DFT results

* TaWSSe<sub>3</sub> (No. 156), uniaxial strain ∥ [11-20]: -2%: DFT (LDA) density of states N(E) averaged over approximately E<sub>F</sub> ± 0.2 eV 0.451 states/eV per atom
* CsCl-type lithium auride, +2% (111) biaxial strain: DFT (r2SCAN) density of states N(E) averaged over approximately E<sub>F</sub> ± 0.2 eV 0.217 states/eV per atom, average electron speed at the Fermi level 11.65 10⁵ m/s, strain energy 3.672 meV per atom, average in-plane stress (σ<sub>xx</sub> + σ<sub>yy</sub>)/2 (tensile > 0) 2.486 GPa
* CoPdGe<sub>2</sub> (No. 4), -3% (001) biaxial strain: DFT (r2SCAN) density of states N(E) averaged over approximately E<sub>F</sub> ± 0.2 eV 0.468 states/eV per atom
* niobium diarsenide (No. 139): vdW-DF-C09 density of states N(E) averaged over approximately E<sub>F</sub> ± 0.2 eV 0.484 states/eV per atom
* PbHgSeTe (No. 160): DFT (LDA) density of states N(E) averaged over approximately E<sub>F</sub> ± 0.2 eV 0.289 states/eV per atom, average electron speed at the Fermi level 5.911 10⁵ m/s
* ZrVSi2 (Pmmm): DFT (r2SCAN) density of states N(E) averaged over approximately E<sub>F</sub> ± 0.2 eV 0.679 states/eV per atom
* TiW (No. 65), +2% (010) biaxial strain: DFT (PBE) density of states N(E) averaged over approximately E<sub>F</sub> ± 0.2 eV 1.488 states/eV per atom, average electron speed at the Fermi level 3.834 10⁵ m/s, strain energy 10.20 meV per atom, average in-plane stress (σ<sub>xx</sub> + σ<sub>yy</sub>)/2 (tensile > 0) 4.973 GPa
* Li3In (Fm-3m), -1.5% uniaxial strain along [110]: DFT (PBE) density of states N(E) averaged over approximately E<sub>F</sub> ± 0.2 eV 0.399 states/eV per atom, average electron speed at the Fermi level 8.460 10⁵ m/s, strain energy 0.428 meV per atom, uniaxial stress σ (positive in tension) -0.442 GPa
* Co<sub>2</sub>Ag (No. 140): DFT (PBE) density of states N(E) averaged over approximately E<sub>F</sub> ± 0.2 eV 0.910 states/eV per atom, spin polarization near E<sub>F</sub> -65.51 %, largest on-site spin moment 1.746 μB
* FeCr<sub>2</sub>Se<sub>4</sub> (No. 12), +1.5% (010) biaxial strain: DFT (r2SCAN) density of states N(E) averaged over approximately E<sub>F</sub> ± 0.2 eV 0.828 states/eV per atom, strain energy 4.349 meV per atom, average in-plane stress (σ<sub>xx</sub> + σ<sub>yy</sub>)/2 (tensile > 0) 2.789 GPa
* ZrNbSiGe (No. 25): r2SCAN+rVV10 density of states N(E) averaged over approximately E<sub>F</sub> ± 0.2 eV 0.458 states/eV per atom
* VFe<sub>4</sub> (No. 69): DFT (PBEsol) density of states N(E) averaged over approximately E<sub>F</sub> ± 0.2 eV 0.841 states/eV per atom, spin polarization near E<sub>F</sub> 33.38 %, largest on-site spin moment 2.248 μB
* NbPF (No. 65): vdW-DF density of states N(E) averaged over approximately E<sub>F</sub> ± 0.2 eV 0.441 states/eV per atom
* Co<sub>5</sub>Ge<sub>2</sub>Si<sub>3</sub> (No. 123), +1.5% (001) biaxial strain: DFT (PBEsol) density of states N(E) averaged over approximately E<sub>F</sub> ± 0.2 eV 0.738 states/eV per atom, spin polarization near E<sub>F</sub> -30.43 %, largest on-site spin moment 0.568 μB, strain energy 3.513 meV per atom, average in-plane stress (σ<sub>xx</sub> + σ<sub>yy</sub>)/2 (tensile > 0) 2.780 GPa
* BaCaW<sub>2</sub>S<sub>6</sub> (No. 123), lattice parameters set to SrCaW<sub>2</sub>S<sub>6</sub> values: DFT (LDA) (remark: doubtful) density of states N(E) averaged over approximately E<sub>F</sub> ± 0.2 eV 0.324 states/eV per atom
* RuIr (No. 123): MS2 density of states N(E) averaged over approximately E<sub>F</sub> ± 0.2 eV 0.910 states/eV per atom, average electron speed at the Fermi level 6.823 10⁵ m/s